Simulation summary

## orthorhombic Ni₂GaAs (nickel gallium arsenide) in #26, -2% biaxial strain in the (001) plane
DFT (PBEsol) results
distance from gallium to the furthest atom in its first coordination sphere: 2.495 Å
strain along the (001) plane normal: 2.325 %